Simulation summary

PBE run on Y2Cr2C3 (C2/m) finished: net magnetization = 0.00 μB/atom
r2SCAN+rVV10 run on PdAs (P6₃/mmc, #194) finished: net magnetization = 0.00 μB/atom
r2SCAN run on NaO3 (Imm2) finished: net magnetization = 0.00 μB/atom
r2SCAN run on Ba₇O₂(O₂)₅ (I4mm, #107) finished: net magnetization = 0.00 μB/atom
rev-vdW-DF2 run on MgSn2P2 (R-3m) finished: net magnetization = 0.00 μB/atom
r2SCAN run on LuYSeF₄ (R3m, #160) finished: net magnetization = 0.00 μB/atom
r2SCAN run on Lu₅Pt₃ (P6₃/mcm, #193) finished: net magnetization = 0.00 μB/atom
r2SCAN+U run on MnCrCl₆ (C2, #5) finished: net magnetization = 0.00 μB/atom
r2SCAN run on Hf₄Re₃Co (Im3̄m, #229) finished: net magnetization = 0.00 μB/atom
PBE run on lead fluorosilicate (P312, #149) finished: net magnetization = 0.00 μB/atom
r2SCAN+U run on Na₂FeBr₄ (Cmmm, #65) finished: net magnetization = 0.00 μB/atom
r2SCAN+rVV10 run on HfTaNbO₇ (P1, #1) finished: net magnetization = 0.00 μB/atom
r2SCAN run on WTc₄N₃ (P6̄m2, #187) finished: net magnetization = 0.00 μB/atom
HSEsol run on KCdAs (P4/nmm, #129) finished: net magnetization = 0.00 μB/atom
PBE run on KCr₃Se₃ (P6₃/m, #176) finished: net magnetization = 0.00 μB/atom
r2SCAN+rVV10 run on SrAcAsTe (P4/nmm, #129) finished: net magnetization = 0.00 μB/atom
r2SCAN+rVV10 run on Rb₂CuScCl₆ (Fm3̄m, #225) finished: net magnetization = 0.00 μB/atom
r2SCAN+rVV10 run on Cs4KBr5 (P4/mmm) finished: net magnetization = 0.00 μB/atom
PBE run on lanthanum titanium oxynitride (P2₁2₁2₁, #19) finished: net magnetization = 0.00 μB/atom
r2SCAN+rVV10 run on YBi₂ (C2/m, #12) finished: net magnetization = 0.00 μB/atom
r2SCAN+U run on PbVF7 (Pm) finished: net magnetization = 0.00 μB/atom
rev-vdW-DF2 run on silver bismuth telluride (P3m1, #156) finished: net magnetization = 0.00 μB/atom
r2SCAN+U run on Mo₃O₅ (C2/c, #15) finished: net magnetization = 0.00 μB/atom
r2SCAN+rVV10 run on Hg4MnTe5 (I-4) finished: net magnetization = 0.00 μB/atom
r2SCAN+rVV10 run on magnesium hexafluorostannate (R3̄, #148) finished: net magnetization = 0.00 μB/atom
r2SCAN run on Li5BC2 (C2/m) finished: net magnetization = 0.00 μB/atom
r2SCAN run on PuCoAl (P6̄2m, #189) finished: net magnetization = 1.47 μB/atom
r2SCAN+U run on K₃Ti₂V₂F₁₃ (I4/mmm, #139) finished: net magnetization = 0.00 μB/atom
r2SCAN run on Ti7Ta2C6 (R-3) (remark: the magnetic order is undecided) finished: net magnetization = 0.10 μB/atom
HSE06 run on Ca₃Sm₂Tc₃O₁₂ (P1̄, #2) (remark: 4f moments left out) finished: net magnetization = 0.15 μB/atom
r2SCAN+rVV10 run on Cs₂SiSe₄ (C2/m, #12) finished: net magnetization = 0.00 μB/atom
r2SCAN run on Hf₄Ni₃Au (Amm2, #38) finished: net magnetization = 0.00 μB/atom